r²SCAN gives Pt2CoFe (space group I4/mmm, No. 139) a K0 of 221 GPa.
r²SCAN predicts that 2H-MnBaO3 (space group P6_3/mmc, No. 194) has a magnetic moment of 0.00 μB/atom.
r²SCAN+U predicts that alpha-Sr2CrO4 (space group I4/mmm) has an enthalpy of formation of -2.79 eV atom⁻¹.
r²SCAN predicts that CaSrBN2F (space group Pnma, No. 62) has a magnetic moment of 0.00 μB/atom.
r²SCAN gives a (01-15)-oriented surface of Al3Ca (space group R-3m, No. 166) a surface energy of 0.92 J m⁻².
r²SCAN gives Zr4Si5Se (space group Cmcm, No. 63) an enthalpy of formation of -0.94 eV atom⁻¹.
r²SCAN predicts that NiSi4B28As30 (space group Cm, No. 8) has a crystal density of 5.08 g/cm3 and an E_coh of 4.56 eV atom⁻¹.
HSEsol gives CuLa15O24 (space group I4/m, No. 87) a calculated Eg (direct) of 2.66 eV, a calculated band gap with SOC of 2.65 eV, a crystal density of 6.42 g/cm3 and an energy relative to competing phases of 32 meV atom⁻¹.
r²SCAN predicts that Be2MgP2 (space group P-3m1, No. 164) has a shear elastic modulus of 64 GPa and a Young's modulus E of 157 GPa.
HSE06 gives MgLi4Ge2Se7 (space group Cc, No. 9) a calculated Eg (direct) of 2.90 eV and a calculated band gap with SOC of 2.80 eV.
r²SCAN gives Bi2SrO6 (space group P-31m, No. 162) a shear elastic modulus of 38 GPa and a Young's modulus E of 98 GPa.
HSE06 with spin-orbit coupling predicts that BiLa2O2 (space group Cmme, No. 67) has a calculated band gap Eg of 0.00 eV.
HSE06 predicts that Cu4EuSrO8 (space group I-4m2, No. 119) has an enthalpy of formation of -1.29 eV atom⁻¹.
r²SCAN gives a (001)-oriented surface of CuK2SbSe4 (space group I-4, No. 82) a surface energy of 0.29 J m⁻².
r²SCAN+U predicts that a (103)-oriented surface of Ni2MgO3 (space group Immm, No. 71) has a surface energy of 1.12 J m⁻².
G0W0@r²SCAN gives Sc2Al2C3 (space group R-3m) (start: r²SCAN) a minimum over k of Ec(k) − Ev(k) in r2SCAN-based G0W0 of 1.21 eV and a r2SCAN-based G0W0 direct–fundamental gap difference of 0.56 eV.